Calculated properties

1. Ti5SiSb2 (Pnma): DFT-r2SCAN (remark: the crystal is unstable) exothermicity of the H2 uptake reaction 1.22 eV per molecule
2. zinc silicate (P4_122): DFT-r2SCAN bulk modulus B0 205 GPa
3. Cu3NbS4 (I-4), (105) surface: DFT-r2SCAN specific surface energy 0.40 J m-2
4. rhombohedral cesium germanium bromide (R3m): the Wannier-Mott model (on r2SCAN's masses and permittivity) (remark: by the Wannier-Mott model) calculated exciton binding energy Eb accounted for in the optical band gap 0.04 eV
5. WSnHfSe6 (P2): r2SCAN+rVV10 magnetic moment 0.00 μB/atom
6. CuNi3Co3 (P2/m): DFT-r2SCAN mass density 9.21 g/cm^3, energy relative to competing phases 9 meV atom⁻¹, cohesive energy 4.59 eV atom⁻¹, DOS at the Fermi level 0.58 per eV per atom
7. Mn4AsPo2 (I4/mmm), (001) surface, treated as non-magnetic: DFT-r2SCAN specific surface energy 0.05 J m-2
8. NO2 (Pnma): rev-vdW-DF2 magnetic moment 0.00 μB/atom
9. ZrSi2N4 (P61): DFT-r2SCAN mass density 4.01 g/cm^3, energy relative to competing phases 117 meV atom⁻¹, cohesive energy 6.22 eV atom⁻¹
10. LaMoN3 (R-3): DFT-HSE06 calculated E_gap 2.54 eV
11. Cu2WV (P2_1/m), treated as non-magnetic: DFT-r2SCAN mass density 11.43 g/cm^3, cohesive energy 5.11 eV atom⁻¹, DOS at the Fermi level 0.56 per eV per atom
12. Al2Mn4NbHf (P4/mmm), double counting: fixed, bands: r2scan, kelvin: 600: r2SCAN+DMFT at 600 K with a fixed double counting, paramagnetic DMFT bandgap Eg in the PM phase 0.0 eV, largest long-lived local moment of the paramagnet along a single axis from dynamical mean-field theory 1.41 Bohr magnetons, largest unscreened (instantaneous) local moment along one axis within DMFT 2.35 Bohr magnetons
13. Na2NiCoO4 (P2/m): DFT-r2SCAN formation energy -1.49 eV atom⁻¹
14. Cs2BaI4 (I-42d): DFT-r2SCAN shear elastic modulus 3 GPa, E-modulus 9 GPa
15. TiPb2O6 (P2/c): r2SCAN+rVV10 formation energy -1.76 eV atom⁻¹
16. κ-AlFe3C (Pm-3m), (110) surface: DFT-PBEsol electron work function 4.54 eV